Simulation summary

- CdTeMoO6 (P-42_1m, #113), nanosheet, 1 ML: r2SCAN+D3(BJ) ⟨d_NN⟩ 1.863 Å, vertical height h between the lowest and highest atoms 7.809 Å, lattice constant a 5.259 Å
- niobium, (111) slab, ≈10 Å thick, Nb → Au substitution at the outermost Nb sites: GGA-PBE ⟨d_NN⟩ 2.732 Å, vertical height h between the lowest and highest atoms 9.144 Å, distance from a substituted site to the nearest host atom in the film 2.693 Å
- WIrO4 (Cmmm, #65), (100) slab, film 9.9 angstroms in thickness: GGA-PBE ⟨d_NN⟩ 1.952 Å, slab thickness d between the centres of the outermost atoms 9.371 Å, minimum interatomic distance 1.819 Å
- PtNiSi (P3m1), (11-20) surface, 7.8 Å film: GGA-PBE ⟨d_NN⟩ 2.314 Å, slab thickness d between the centres of the outermost atoms 5.947 Å, minimum interatomic distance 2.243 Å
- low-temperature LaIr2Si2, (100) slab, film 4.1 angstroms in thickness: GGA-PBE ⟨d_NN⟩ 2.452 Å, slab thickness d between the centres of the outermost atoms 2.289 Å, minimum interatomic distance 2.332 Å
- In2GaP2As (Imm2, #44), (010) slab, film 18.3 angstroms in thickness: DFT-LDA ⟨d_NN⟩ 2.417 Å, slab thickness d between the centres of the outermost atoms 16.50 Å, minimum interatomic distance 2.336 Å
- Ti2CN (P4/mmm), (110) surface, 6.4 Å film: GGA-PBEsol ⟨d_NN⟩ 2.075 Å, slab thickness d between the centres of the outermost atoms 4.378 Å, minimum interatomic distance 2.008 Å
- cubic gallium phosphide, (110) slab, film 9.6 angstroms in thickness: GGA-PBEsol ⟨d_NN⟩ 2.338 Å, slab thickness d between the centres of the outermost atoms 8.104 Å, minimum interatomic distance 2.319 Å
- ferroelectric lithium niobate, (11-20) slab, film 10.3 angstroms in thickness: GGA-PBEsol ⟨d_NN⟩ 1.878 Å, slab thickness d between the centres of the outermost atoms 9.624 Å, minimum interatomic distance 1.767 Å
- AgGaSSe (Cc, #9), (010) slab, film 4.1 angstroms in thickness: GGA-PBEsol ⟨d_NN⟩ 2.352 Å, slab thickness d between the centres of the outermost atoms 3.331 Å, minimum interatomic distance 2.263 Å
- TiTaN (Cmmm), (100) surface, 7.0 Å film: GGA-PBE ⟨d_NN⟩ 2.092 Å, slab thickness d between the centres of the outermost atoms 6.099 Å, minimum interatomic distance 2.015 Å
- orthorhombic ruthenium diboride, (100) slab, film 8.5 angstroms in thickness: r²SCAN ⟨d_NN⟩ 1.884 Å, slab thickness d between the centres of the outermost atoms 6.996 Å, minimum interatomic distance 1.707 Å